DFT results

compound; symmetry; theory; result
CaCu6Ga12; R-3m; r2SCAN meta-GGA; "ħω_p (intraband, unscreened) 4.89 eV; lowest of the three principal unscreened plasma energies 4.03 eV; ħω of the lowest plasmon 14.06 eV; localized surface plasmon resonance quality factor −ε1/ε2 at 633 nm 1.0; solar energy absorption of an opaque layer 21 %; daylight transmission at 10 nm thickness 13 %"
Ag3InGa9; C2/m; r2SCAN meta-GGA; "ħω_p (intraband, unscreened) 6.22 eV; lowest of the three principal unscreened plasma energies 5.69 eV; ħω of the lowest plasmon 12.71 eV; localized surface plasmon resonance quality factor −ε1/ε2 at 633 nm 1.5; solar energy absorption of an opaque layer 15 %; daylight transmission at 10 nm thickness 12 %"
La3Ag2Ga7; R-3m; r2SCAN meta-GGA; "ħω_p (intraband, unscreened) 3.58 eV; lowest of the three principal unscreened plasma energies 3.16 eV; ħω of the lowest plasmon 12.79 eV; localized surface plasmon resonance quality factor −ε1/ε2 at 633 nm 0.11; solar energy absorption of an opaque layer 37 %; daylight transmission at 10 nm thickness 14 %"
BaMg9Al2; I41/amd; r2SCAN meta-GGA; "ħω_p (intraband, unscreened) 2.94 eV; lowest of the three principal unscreened plasma energies 2.60 eV; ħω of the lowest plasmon 10.68 eV; localized surface plasmon resonance quality factor −ε1/ε2 at 633 nm 0.86; solar energy absorption of an opaque layer 24 %; daylight transmission at 10 nm thickness 17 %"
TiVWMn; F-43m; r2SCAN meta-GGA; "ħω_p (intraband, unscreened) 4.94 eV; ħω of the lowest plasmon 10.68 eV; solar energy absorption of an opaque layer 40 %; daylight transmission at 10 nm thickness 11 %; mean ε2 over 800–2500 nm (interband only, no Drude term) 31"
Ti4CN; P2/m; r2SCAN meta-GGA; "ħω_p (intraband, unscreened) 3.46 eV; lowest of the three principal unscreened plasma energies 3.14 eV; ħω of the lowest plasmon 16.21 eV; solar energy absorption of an opaque layer 51 %; daylight transmission at 10 nm thickness 30 %; hyperbolic window width 0.00 eV"
Pd3PtBi2; Immm; r2SCAN meta-GGA; "ħω_p (intraband, unscreened) 4.20 eV; lowest of the three principal unscreened plasma energies 3.79 eV; ħω of the lowest plasmon 12.55 eV; localized surface plasmon resonance quality factor −ε1/ε2 at 633 nm 0.34; solar energy absorption of an opaque layer 34 %; daylight transmission at 10 nm thickness 18 %"
Sc3HfZr2; Pmmn; r2SCAN meta-GGA; "ħω_p (intraband, unscreened) 2.94 eV; lowest of the three principal unscreened plasma energies 2.49 eV; ħω of the lowest plasmon 14.77 eV; localized surface plasmon resonance quality factor −ε1/ε2 at 633 nm 0.38; solar energy absorption of an opaque layer 39 %; daylight transmission at 10 nm thickness 32 %"
Y2Au3Ga; Pmm2; r2SCAN meta-GGA; "ħω_p (intraband, unscreened) 4.30 eV; lowest of the three principal unscreened plasma energies 3.80 eV; ħω of the lowest plasmon 12.22 eV; localized surface plasmon resonance quality factor −ε1/ε2 at 633 nm 0.57; solar energy absorption of an opaque layer 38 %; daylight transmission at 10 nm thickness 40 %"
Y5Ga2Bi; I4/mcm; r2SCAN meta-GGA; "ħω_p (intraband, unscreened) 2.09 eV; lowest of the three principal unscreened plasma energies 1.90 eV; ħω of the lowest plasmon 13.50 eV; localized surface plasmon resonance quality factor −ε1/ε2 at 633 nm 0.02; solar energy absorption of an opaque layer 51 %; daylight transmission at 10 nm thickness 37 %"
La3IrAu2; C2/m; r2SCAN meta-GGA; "ħω_p (intraband, unscreened) 3.38 eV; lowest of the three principal unscreened plasma energies 3.31 eV; ħω of the lowest plasmon 2.46 eV; width Δ(ħω) of the transparency band above the plasmon 0.00 eV; localized surface plasmon resonance quality factor −ε1/ε2 at 633 nm 1.3; solar energy absorption of an opaque layer 39 %"
Y4Bi3Se; Cmmm; r2SCAN+rVV10; "ħω_p (intraband, unscreened) 3.42 eV; lowest of the three principal unscreened plasma energies 3.37 eV; ħω of the lowest plasmon 15.17 eV; solar energy absorption of an opaque layer 62 %; daylight transmission at 10 nm thickness 37 %; hyperbolic window width 0.00 eV"
BaAuAl2Si; I4mm; r2SCAN meta-GGA; "ħω_p (intraband, unscreened) 3.83 eV; lowest of the three principal unscreened plasma energies 2.34 eV; ħω of the lowest plasmon 12.58 eV; solar energy absorption of an opaque layer 46 %; daylight transmission at 10 nm thickness 19 %; hyperbolic window width 0.00 eV"
SrCaCuAs2; Cmc21; r2SCAN meta-GGA; "ħω_p (intraband, unscreened) 2.40 eV; lowest of the three principal unscreened plasma energies 1.61 eV; ħω of the lowest plasmon 1.49 eV; width Δ(ħω) of the transparency band above the plasmon 0.00 eV; solar energy absorption of an opaque layer 67 %; daylight transmission at 10 nm thickness 70 %"
RhPd2Sn4; C2/m; r2SCAN meta-GGA; "ħω_p (intraband, unscreened) 4.30 eV; lowest of the three principal unscreened plasma energies 3.43 eV; ħω of the lowest plasmon 14.81 eV; localized surface plasmon resonance quality factor −ε1/ε2 at 633 nm 0.18; solar energy absorption of an opaque layer 38 %; daylight transmission at 10 nm thickness 24 %"
AgAuZn; Imm2; r2SCAN meta-GGA; "ħω_p (intraband, unscreened) 8.75 eV; lowest of the three principal unscreened plasma energies 8.20 eV; localized surface plasmon resonance quality factor −ε1/ε2 at 633 nm 3.2; solar energy absorption of an opaque layer 17 %; daylight transmission at 10 nm thickness 43 %; hyperbolic window width 0.00 eV"
ScRh4Al3; P4/mmm; r2SCAN meta-GGA; "ħω_p (intraband, unscreened) 4.02 eV; lowest of the three principal unscreened plasma energies 3.93 eV; ħω of the lowest plasmon 19.22 eV; solar energy absorption of an opaque layer 49 %; daylight transmission at 10 nm thickness 26 %; hyperbolic window width 0.00 eV"
La2Pd2Cu; C2/m; r2SCAN meta-GGA; "ħω_p (intraband, unscreened) 2.99 eV; lowest of the three principal unscreened plasma energies 2.29 eV; ħω of the lowest plasmon 10.10 eV; localized surface plasmon resonance quality factor −ε1/ε2 at 633 nm 0.15; solar energy absorption of an opaque layer 43 %; daylight transmission at 10 nm thickness 34 %"
NaAg3Cl6; Cmmm; r2SCAN+rVV10; "ħω_p (intraband, unscreened) 1.27 eV; lowest of the three principal unscreened plasma energies 0.84 eV; ħω of the lowest plasmon 1.58 eV; width Δ(ħω) of the transparency band above the plasmon 0.20 eV; solar energy absorption of an opaque layer 73 %; daylight transmission at 10 nm thickness 78 %"
Sr2AuGe3; Fmmm; r2SCAN meta-GGA; "ħω_p (intraband, unscreened) 1.94 eV; lowest of the three principal unscreened plasma energies 1.42 eV; ħω of the lowest plasmon 12.84 eV; solar energy absorption of an opaque layer 56 %; daylight transmission at 10 nm thickness 25 %; hyperbolic window width 0.00 eV"
RhPtZn; Cm; r2SCAN meta-GGA; "ħω_p (intraband, unscreened) 5.80 eV; lowest of the three principal unscreened plasma energies 4.68 eV; ħω of the lowest plasmon 21.27 eV; localized surface plasmon resonance quality factor −ε1/ε2 at 633 nm 0.62; solar energy absorption of an opaque layer 28 %; daylight transmission at 10 nm thickness 21 %"
MgNiGe; Pnma; r2SCAN meta-GGA; "ħω_p (intraband, unscreened) 4.61 eV; lowest of the three principal unscreened plasma energies 3.52 eV; ħω of the lowest plasmon 16.59 eV; localized surface plasmon resonance quality factor −ε1/ε2 at 633 nm 0.41; solar energy absorption of an opaque layer 39 %; daylight transmission at 10 nm thickness 35 %"
Hf6MoIn5; Cmmm; r2SCAN meta-GGA; "ħω_p (intraband, unscreened) 2.74 eV; lowest of the three principal unscreened plasma energies 2.69 eV; ħω of the lowest plasmon 14.23 eV; solar energy absorption of an opaque layer 45 %; daylight transmission at 10 nm thickness 21 %; hyperbolic window width 0.00 eV"
W2Ru3Ir3; Pm; r2SCAN meta-GGA; "ħω_p (intraband, unscreened) 4.81 eV; lowest of the three principal unscreened plasma energies 4.75 eV; solar energy absorption of an opaque layer 38 %; daylight transmission at 10 nm thickness 9 %; hyperbolic window width 0.00 eV; mean ε2 over 800–2500 nm (interband only, no Drude term) 41"